VNiGa2 (P4/mmm) / DFT-r2SCAN / states at the Fermi level per eV per atom of its element (V 3d) 1.22 / states at the Fermi level per eV per atom of its element (Ni 3d) 0.60 / states at the Fermi level per eV per atom of its element (Ga 4s) 0.021 / states at the Fermi level per eV per atom of its element (Ga 4p) 0.090
Ir<sub>2</sub>AuBe<sub>3</sub> intermetallic (P4/mmm) / DFT-r2SCAN / reflectance (450 nm) 46 % / reflectance (550 nm) 40 % / reflectance (633 nm) 51 % / reflectance (650 nm) 54 %